Calculated properties

Calculations on oxygen vacancy near the interface of (0001)-oriented GaN with Al2SiO5 (2.5 Å into the amorphous Al2SiO5 from interface 2, the N face, (000-1), of GaN against Al2SiO5, at a site bonded to 1 Al + 1 Si, Fermi level at the VBM of GaN, against O2 molecules) with r²SCAN (remark: one site in one model; not converged with the cell's size; not checked against measurements) yield a formation energy for a defect charge of +1 of 3.74 eV and a formation energy for a defect charge of 0 of 5.28 eV. Calculations on the cleavage of the Si–N bond of the silicon nitride cluster model SiF3-NHSiH3 by HF in aqueous solution (1 further explicit water, etchant at 1 mol/L, associative path) with PBE0-D3(BJ)/SMD//B3LYP-D4 (remark: this method missed its lab check; rough, as its top isn't a saddle; ωB97M-V's Si-N barriers are far below those from measured etch rates) yield an activation free energy at 25 °C (largest rise from the reactants or any earlier minimum) of 52.3 kJ/mol and a base-10 logarithm of the per-bond Eyring rate in s⁻¹ at 25 °C and an etchant concentration of 1 mol L⁻¹ of 3.6. With GGA-PBEsol, we obtain for W migration by the vacancy mechanism in hcp Co in P63/mmc (path: the lowest for long-range travel, on Co's site, paired with a vacancy of Co) (remark: the same calculation in RPBE missed its lab check) an activation volume for migration (positive when the barrier increases with pressure) of 1.1 Å3, a strain derivative of the migration barrier for biaxial strain in the (001) plane (tensile positive) of -20 meV/%, a smallest signed change in migration barrier per unit tensile strain over all orientations, uniaxial stress along [100] of -45 meV/% and a highest change in migration barrier per unit tensile strain over all orientations, uniaxial stress along [100] of 57 meV/%. With r²SCAN, we obtain for tetragonal (P42/nmc) ZrO2:Sc,Cl with Sc at a cation-site fraction of 6.25% and Cl at an anion-site fraction of 3.12% (stress-free, one quasi-random Zr30Sc2O62Cl2 cell) (remark: the same calculation in r2SCAN+rVV10 missed its lab check; the tetragonal cell is distorted, and is tetragonal only on average) an energy relative to the polar orthorhombic Pca2_1 phase of 28.9 meV per formula unit. Calculations on the band of the twist of CH2 bonded to Al and C (mixed with the rock of CH3 bonded to C; one mode per cell) at the reacting site after the step O-H* + AlEt3 → O-AlEt2* + C2H6 on hydroxyl-terminated monoclinic HfO2(-111) with 2.3 terminal and 2.3 bridged OH per nm² (1.3 nm² cell) with r2SCAN+rVV10 (remark: such values missed their lab check in r2SCAN+rVV10; the product may have lower forms) yield a harm. freq. of 1252 cm^-1 and a harmonic frequency with H replaced by D of 971 cm^-1. With CCSD(T)//ωB97X-D3(BJ), we obtain for the gas-phase dissociative electron attachment e⁻ + SbCl3(NHMe2) → SbCl2(NHMe2) + Cl⁻ (remark: not checked against measurements) a thermodynamic threshold energy at 0 K of -0.01 eV. With r2SCAN on HSE06 geometries, we obtain for the (As_Si + B_C) complex in 4H-SiC (4H polytype, charge +1, spin 1/2, on the quasi-cubic site of C and the quasi-cubic site of Si, about C1 symmetry, nucleus: As with 3 C at 1.93 Å and 1 B at 1.94 Å, part of the defect, 1.94 Å from the atom with the most spin) (remark: probably depends on the cell's size; the isotropic part lacks core polarization; in a test radical the isotropic part was over 25% off the all-electron value) an isotropic hyperfine coupling to arsenic-75 of -36.9 MHz and a ⁷⁵As anisotropic HFCC (A∥ − A_iso)/2 of -1.71 MHz. Calculations on the point defect B_Sb in cubic ordered AlSb0.75As0.25 in P-43m (an ordered alloy) with HSE (remark: not converged with the cell's size; spin-orbit coupling matters here, and is left out) yield a charge-state transition level (-2/-1) referenced to the VBM of 0.33 eV and a charge-state transition level (-2/-1) under the CBM of 1.09 eV. Calculations on Ir(acac)3* decomposition to Ir(acac)2* and acac* over Ir(100) (acac: acetylacetonate) with rev-vdW-DF2 (remark: DFT didn't follow the whole path) yield an Ir-O bond length in the transition state (breaking bond) of 2.07 angstrom, an abs(ν_imag) at the TS, rigid slab of 75 cm^-1, a Q_ads^TS (Bader, net) of -0.62 e and a change in forward activation energy on including zero-point energy of -0.06 eV. With LAK on r2SCAN geometries, we obtain for an O atom (bonded to 1 In, 2 Ga and 1 Zn; to 1 In and 2 Ga without the defect; 3.97 Å from the defect) at an O vacancy holding two H (charge +2; as one H on metal and a hydroxyl; the missing O was bonded to 2 Ga and 1 Zn; nearest metals Ga at 1.7 Å, Zn at 2.1 Å, Ga at 2.9 Å, Ga at 3.1 Å and Zn at 3.3 Å) in amorphous In-Ga-Zn-O (In:Ga:Zn = 1:2:1) (remark: such values missed their lab check; a learned potential made the glass; includes a lasting rearrangement of the glass) a nuclear quadrupole coupling constant C_Q of ¹⁷O of -3.81 MHz. With HSE06 ΔSCF, we obtain for a Hf atom (bonded to 6 O at 2.10 to 2.60 Å and 1 Hf at 3.56 Å; 1.8 Å from the defect's centre; 6.4 Å into the monoclinic HfO2 from the other interface) at an O vacancy (charge -2; 5.9 Å into the monoclinic HfO2 from the interface) in a stack of monoclinic HfO2(001) on amorphous SiO2 (remark: atoms' shifts narrowly missed their lab check; one small model of the interface; the frozen core made Hf's shifts 21% too large in test molecules) a defect-induced shift in the Hf 4f binding energy of the same atom of -2.12 eV. Calculations on N2O on clean GaAs(110) (coverage 0.74 per nm², reacted: split into N2 (unbound) and O (on Ga), 1 N-O bond opened) with ωB97M-V//r2SCAN+rVV10 (remark: the same calculation in r2SCAN+rVV10 missed its lab check; other products may be lower) yield an energy of reactive adsorption from the gas phase, negative for exothermic adsorption of -2.61 eV. With r²SCAN, we obtain for a Ga atom (bonded to 4 O; 1.97 Å from the defect) at an O vacancy with two H 3.4 and 5.8 Å away (charge +2; as one H on metal and a hydroxyl; the missing O was bonded to 2 Ga and 1 Zn; the metals nearest to the vacant site are Ga at 1.7 Å, Ga at 2.0 Å, Zn at 2.2 Å, Ga at 3.3 Å and Zn at 3.4 Å) in amorphous gallium-zinc oxide (2:1 Ga:Zn) (remark: not checked against measurements; a learned potential made the glass; includes a lasting rearrangement of the glass; without the cell's charged background, about 0.2 eV higher per unit of positive charge; with the core hole its sign may differ) a ΔEB(Ga 1s, initial state) with respect to the pristine-film Ga average of 0.51 eV and an initial-state contribution to the Ga 1s binding energy shift, referenced to the same atom with no defect present of 0.38 eV. Calculations on Al on Si's site next to P on Si's site in Si2N2O in Cmc21 (charge -1, spin 1/2, about C1 symmetry, nucleus: O with 2 Si at 1.61 to 1.62 Å, 3.88 Å from the atom with the most spin) with HSE (remark: this charge is never the stable one) yield a ¹⁷O principal hyperfine coupling constant (smallest in magnitude) of -7.21 MHz, an intermediate-magnitude principal value of the ¹⁷O hyperfine tensor of -7.50 MHz, an oxygen-17 hyperfine interaction tensor eigenvalue farthest from zero of -9.50 MHz and a core spin-polarisation contribution to A_iso(¹⁷O) of 0.34 MHz. With DFT-LDA, we obtain for Hf0.5Zr0.5O2 (polar orthorhombic Pca2₁) doped with Ba on 3.12% of the cation sublattice and charge-balanced by vacancies on 1.56% of O sites ((111) film at 0% biaxial strain, one quasi-random Zr16Hf15BaO63 cell, lowest unconstrained path found for polarization reversal in 32 formula units) (remark: not checked against measurements) a ΔEsw (switching barrier) of 49.4 meV per formula unit. Calculations on an ordered monolayer of the thiol C12H26S (R-SH → RS* + ½ H2, R = dodecyl) on pristine Ni(111) (4.81 molecules per nm², 1 per cell) with optB88-vdW on rev-vdW-DF2 geometries (remark: this kind of calculation missed its lab check; such changes were mostly too negative; noisy by about 0.05 eV) yield a work function change upon coating of -1.54 eV. With r²SCAN, we obtain for an added chlorine atom in amorphous W4N (in one cell, at the most stable site, with nearby atoms W 2.41, W 2.44, W 2.46, W 2.54, N 2.76, W 2.91, W 2.94 Å away, without zero-point energy) (remark: not checked against measurements; a most stable site has a host atom moved to another place, and a lower one may have been missed; a learned potential made the glass) a solution energy per atom at the most stable site relative to Cl2 gas of 1.03 eV. With r2SCAN ΔSCF on r2SCAN+rVV10 geometries, we obtain for a surface W atom (bonded to H and 10 W; level with the adsorbate-free surface's top heavy atom; one of 3 alike) beside reacted SiH2(NEt2)2 (split into C8H21N2Si (on W) and H (on W)) on bare W(110) (coverage 0.67 per nm²) (remark: its lab check passed, but had no case like this; other products may be lower) a W 4f7/2 binding energy (referenced to the Fermi level, calibrated to one measured line) of 31.22 eV, a W 4f7/2 chemical shift referenced to the substrate's own W 4f7/2 line of -0.17 eV, an initial-state contribution to the substrate-referenced tungsten 4f7/2 binding-energy shift of 0.02 eV and a final-state component of the W 4f7/2 CLS (referenced to the substrate line) of -0.19 eV. With r2SCAN+rVV10, we obtain for the band of the Mo-F stretch of F bonded to Mo and Ru (the higher in wavenumber of 2 such; one mode per cell) at the reacting site after the step MoF6 → MoF5* + F* on bare Ru(0001) surface (1.0 nm² cell) (remark: not checked against measurements; the product may have lower forms) an IR band intensity per simulation cell (electric field along the surface normal) of 8.2 km/mol. Calculations on a single Ni interstitial in amorphous SiOₓ, x = 1.75 (charge +2, Fermi level at mid-gap, mean over cells' lowest sites) with r²SCAN (remark: not checked against measurements; the glass is a bond-switching model) yield an E_sol (ref. bulk Ni) of 5.40 eV and a solution energy referenced to the isolated Ni atom of 0.81 eV. Calculations on chlorine interstitial defect in a-In-Zn-O, In/Zn = 1/1 (at a site where it rests at charge -1 as a chloride ion, with Cl bonded to Zn at 2.36 Å, Zn at 2.51 Å, Zn at 2.69 Å, Fermi level at the conduction band minimum, against ½Cl2) with HSE (remark: a learned potential made the glass; not checked against measurements; one site in one model) yield an energy of formation for charge state -1 of -0.57 eV. With r2SCAN+rVV10//rev-vdW-DF2, we obtain for the reaction ZrCl4(g) + 4/3 Si3H8(g) → ZrSi2(s) + 2 SiCl2(g) + 16/3 H2(g) (remark: this method missed its lab check, putting depositions too far uphill) an electronic energy of reaction of 3.32 eV, a thermodynamic driving force as ΔG of reaction at 200 °C, each gas at 1 bar of 0.43 eV, a thermodynamic driving force as ΔG of reaction at 300 °C, each gas at 1 bar of -0.10 eV and a thermodynamic driving force as ΔG of reaction at 400 °C, each gas at 1 bar of -0.64 eV. With r²SCAN, we obtain for a Ga atom (neighbours O at 1.84, 1.90, 2.01, 2.03 and 2.03 Å; nearest metal Zn at 2.81 Å) in amorphous In-Ga-Zn-O (In:Ga:Zn = 4:1:1) (defect-free, quenched sample 6) (remark: not checked against measurements; a learned potential made the glass) a ΔEB(Ga 1s, initial state) with respect to the pristine-film Ga average of 0.11 eV. Calculations on the dissociation of adsorbed cyclo[CH(SiCl2)CHCHCHCH] into adsorbed Cp and SiCl2 on the Si-terminated HfSi(210) surface (lattice parameters b < c < a) with RPBE//rev-vdW-DF2 (remark: not checked against measurements) yield an energy change of the surface reaction, each species adsorbed on its own of -0.38 eV.